DFT results

Compound	System	Functional	Remark	Result
amorphous In-Ga-Zn oxide (In:Ga:Zn = 3:1:1)	In atom (bonded to 5 O; to 6 O without the defect; 2.52 Å from the defect) at an O vacancy (charge 0; the missing O was bonded to 2 In, 1 Ga and 1 Zn; nearest metals In at 1.4 Å, Ga at 1.7 Å, Zn at 2.5 Å, In at 2.5 Å and In at 3.7 Å)	LAK on r²SCAN geometries	such values missed their lab check, which had only other elements; a learned potential made the glass	nuclear quadrupole interaction constant C_Q(¹¹⁵In) -99 MHz
amorphous InGaZnO4	In atom (bonded to 5 O; 3.99 Å from the defect) at an O vacancy (charge 0; the missing O was bonded to 2 In and 2 Zn; nearest metals In at 1.7 Å, Zn at 1.8 Å, In at 2.4 Å, Ga at 3.0 Å and Zn at 3.5 Å)	LAK on r²SCAN geometries	such values missed their lab check, which had only other elements; a learned potential made the glass; includes a lasting rearrangement of the glass	nuclear quadrupole interaction constant C_Q(¹¹⁵In) -281 MHz
amorphous oxide with a metal composition of In:Ga:Zn = 4:2:3	In atom (bonded to 5 O; 3.26 Å from the defect) at an O vacancy holding two H (charge +2; as one H on metal and a hydroxyl; the missing O was bonded to 4 In; nearest metals In at 2.1 Å, In at 2.3 Å, In at 2.6 Å, In at 2.6 Å and In at 3.3 Å)	r2SCAN meta-GGA	such values missed their lab check, which had only other elements; a learned potential made the glass	nuclear quadrupole interaction constant C_Q(¹¹⁵In) -124 MHz; quadrupolar asymmetry 0.77
amorphous oxide with a metal composition of In:Ga:Zn = 10:1:1	In atom (bonded to 6 O at 2.05 to 2.43 Å), pristine structure from quench run 4	HSE06 on r²SCAN geometries	such values missed their lab check, which had only other elements; a learned potential made the glass	nuclear quadrupole interaction constant C_Q(¹¹⁵In) -355 MHz
amorphous In-Ga-Zn oxide (In:Ga:Zn = 2:1:2)	In atom (bonded to 5 O; 3.32 Å from the defect) at interstitial H (charge -1; as H on metal; nearest metals In at 1.9 Å, In at 2.0 Å, Zn at 3.1 Å, Zn at 3.2 Å and In at 3.3 Å)	r2SCAN meta-GGA	such values missed their lab check, which had only other elements; a learned potential made the glass; the structure isn't a minimum in HSE06; usually not the lowest form at this charge	nuclear quadrupole interaction constant C_Q(¹¹⁵In) 274 MHz; quadrupolar asymmetry 0.72
amorphous In-Zn oxide (In:Zn = 2:1)	In atom (bonded to 5 O at 2.09 to 2.19 Å), defect-free, quenched sample 1	r2SCAN meta-GGA	such values missed their lab check, which had only other elements; a learned potential made the glass; the sign means little, as η is near 1	nuclear quadrupole interaction constant C_Q(¹¹⁵In) -244 MHz; quadrupolar asymmetry 0.91
amorphous In-Ga-Zn oxide (In:Ga:Zn = 2:1:1)	In atom (bonded to 6 O at 2.07 to 2.63 Å), defect-free, quenched sample 5	r²SCAN with semicore states	such values missed their lab check, which had only other elements; a learned potential made the glass	nuclear quadrupole interaction constant C_Q(¹¹⁵In) -227 MHz
amorphous indium zinc oxide with an atomic In:Zn ratio of 5:1	In atom (bonded to 5 O; to 6 O without the defect; 2.77 Å from the defect) at an O vacancy holding two H (charge +2; as one H on metal and a hydroxyl; the missing O was bonded to 4 In and 1 Zn; nearest metals Zn at 2.0 Å, In at 2.3 Å, In at 2.6 Å, In at 2.7 Å and In at 2.8 Å)	r2SCAN meta-GGA	such values missed their lab check, which had only other elements; a learned potential made the glass	nuclear quadrupole interaction constant C_Q(¹¹⁵In) 214 MHz; quadrupolar asymmetry 0.86
amorphous oxide with a metal composition of In:Ga:Zn = 2:3:1	In atom (bonded to 6 O at 2.05 to 2.50 Å), pristine structure from quench run 1	r²SCAN with semicore states	such values missed their lab check, which had only other elements; a learned potential made the glass	nuclear quadrupole interaction constant C_Q(¹¹⁵In) 358 MHz
amorphous oxide with a metal composition of In:Ga:Zn = 4:1:1	In atom (bonded to 6 O; 3.84 Å from the defect) at an O vacancy holding one H (charge -1; as H on metal; the missing O was bonded to 2 In and 1 Ga; nearest metals In at 1.7 Å, In at 1.8 Å, In at 2.1 Å, In at 3.0 Å and In at 3.6 Å)	r2SCAN meta-GGA	such values missed their lab check, which had only other elements; a learned potential made the glass; it may ionize in a larger cell; metals trap two of the electrons, and in HSE06 such forms are almost never as stable as charge +1	nuclear quadrupole interaction constant C_Q(¹¹⁵In) -177 MHz; quadrupolar asymmetry 0.36
amorphous In-Ga oxide (In:Ga = 1:2)	In atom (bonded to 5 O; 3.86 Å from the defect) at an O vacancy (charge 0; the missing O was bonded to 4 In; nearest metals In at 1.9 Å, In at 2.1 Å, In at 2.2 Å, Ga at 3.3 Å and In at 3.6 Å)	LAK on r²SCAN geometries	such values missed their lab check, which had only other elements; a learned potential made the glass	nuclear quadrupole interaction constant C_Q(¹¹⁵In) -159 MHz
amorphous In-Ga oxide (In:Ga = 1:1)	In atom (bonded to 6 O at 2.10 to 2.38 Å), defect-free, quenched sample 3	LAK on r²SCAN geometries	such values missed their lab check, which had only other elements; a learned potential made the glass	nuclear quadrupole interaction constant C_Q(¹¹⁵In) -189 MHz
amorphous In-Ga oxide (In:Ga = 3:1)	In atom (bonded to 5 O; 3.95 Å from the defect) at interstitial H (charge -1; as H on metal; nearest metals In at 1.8 Å, In at 2.1 Å, In at 3.1 Å, In at 3.5 Å and In at 3.7 Å)	HSE06 on r²SCAN geometries	such values missed their lab check, which had only other elements; a learned potential made the glass; usually not the lowest form at this charge	nuclear quadrupole interaction constant C_Q(¹¹⁵In) 251 MHz
amorphous oxide with a metal composition of In:Ga:Zn = 2:2:1	In atom (bonded to 6 O; to 5 O without the defect; 2.62 Å from the defect) at interstitial H (charge -1; as a hydroxyl; nearest metals In at 2.6 Å, In at 2.6 Å, In at 2.8 Å, Zn at 3.1 Å and In at 3.2 Å)	HSE06 on r²SCAN geometries	such values missed their lab check, which had only other elements; a learned potential made the glass; metals trap two of the electrons, and in HSE06 such forms are almost never as stable as charge +1; includes a lasting rearrangement of the glass	nuclear quadrupole interaction constant C_Q(¹¹⁵In) 119 MHz
amorphous oxide with a metal composition of In:Ga:Zn = 3:2:1	In atom (bonded to 5 O at 2.07 to 2.18 Å) (the higher in coupling of 2 such), pristine structure from quench run 1	r²SCAN with semicore states	such values missed their lab check, which had only other elements; a learned potential made the glass	nuclear quadrupole interaction constant C_Q(¹¹⁵In) 359 MHz
amorphous oxide with a metal composition of In:Ga:Zn = 1:1:4	In atom (bonded to 6 O at 2.11 to 2.59 Å), pristine structure from quench run 2	LAK on r²SCAN geometries	such values missed their lab check, which had only other elements; a learned potential made the glass	nuclear quadrupole interaction constant C_Q(¹¹⁵In) 231 MHz
amorphous In-Ga-Zn oxide (In:Ga:Zn = 5:1:6)	In atom (bonded to 4 O; 3.86 Å from the defect) at an O vacancy (charge 0; the missing O was bonded to 1 In, 1 Ga and 1 Zn; nearest metals Ga at 1.5 Å, Zn at 1.7 Å, In at 2.4 Å, Zn at 3.2 Å and In at 3.7 Å)	HSE06 on r²SCAN geometries	such values missed their lab check, which had only other elements; a learned potential made the glass	nuclear quadrupole interaction constant C_Q(¹¹⁵In) 306 MHz
amorphous In-Ga-Zn oxide (In:Ga:Zn = 1:3:6)	In atom (bonded to 5 O; 3.83 Å from the defect) at an O vacancy (charge 0; the missing O was bonded to 2 Ga and 1 Zn; nearest metals Ga at 1.3 Å, Ga at 1.3 Å, Zn at 3.0 Å, Zn at 3.0 Å and Zn at 3.5 Å)	LAK on r²SCAN geometries	such values missed their lab check, which had only other elements; a learned potential made the glass; includes a lasting rearrangement of the glass	nuclear quadrupole interaction constant C_Q(¹¹⁵In) 181 MHz
amorphous In-Ga-Zn oxide (In:Ga:Zn = 1:2:1)	In atom (bonded to 5 O at 2.06 to 2.16 Å), defect-free, quenched sample 2	LAK on r²SCAN geometries	such values missed their lab check, which had only other elements; a learned potential made the glass	nuclear quadrupole interaction constant C_Q(¹¹⁵In) 149 MHz
amorphous In-Ga-Zn oxide (In:Ga:Zn = 3:1:2)	In atom (bonded to 5 O; 3.51 Å from the defect) at interstitial H (charge -1; as H on metal; nearest metals In at 1.7 Å, Zn at 2.4 Å, Zn at 2.4 Å, Zn at 2.5 Å and In at 2.8 Å)	r2SCAN meta-GGA	such values missed their lab check, which had only other elements; a learned potential made the glass; usually not the lowest form at this charge	nuclear quadrupole interaction constant C_Q(¹¹⁵In) 245 MHz; quadrupolar asymmetry 0.41
amorphous oxide with a metal composition of In:Ga:Zn = 1:1:2	In atom (bonded to 6 O at 2.12 to 2.35 Å), pristine structure from quench run 6	r2SCAN meta-GGA	such values missed their lab check, which had only other elements; a learned potential made the glass	nuclear quadrupole interaction constant C_Q(¹¹⁵In) -222 MHz; quadrupolar asymmetry 0.58
amorphous In-Ga-Zn oxide (In:Ga:Zn = 2:1:3)	In atom (bonded to 6 O; 3.82 Å from the defect) at an O vacancy holding two H (charge +2; as one H on metal and a hydroxyl; the missing O was bonded to 1 In and 2 Zn; nearest metals Zn at 1.9 Å, In at 2.2 Å, Zn at 2.4 Å, In at 3.1 Å and Zn at 3.6 Å)	LAK on r²SCAN geometries	such values missed their lab check, which had only other elements; a learned potential made the glass	nuclear quadrupole interaction constant C_Q(¹¹⁵In) -76 MHz
amorphous In2O3	In atom (bonded to 5 O at 2.08 to 2.24 Å), defect-free, quenched sample 2	LAK on r²SCAN geometries	such values missed their lab check, which had only other elements; a learned potential made the glass	nuclear quadrupole interaction constant C_Q(¹¹⁵In) 362 MHz
amorphous In-Ga oxide (In:Ga = 2:1)	In atom (bonded to 6 O; 2.78 Å from the defect) at interstitial H (charge -1; as a hydroxyl; nearest metals In at 2.4 Å, In at 2.6 Å, In at 2.7 Å, In at 2.8 Å and Ga at 3.1 Å)	HSE06 on r²SCAN geometries	such values missed their lab check, which had only other elements; a learned potential made the glass; metals trap two of the electrons, and in HSE06 such forms are almost never as stable as charge +1	nuclear quadrupole interaction constant C_Q(¹¹⁵In) 241 MHz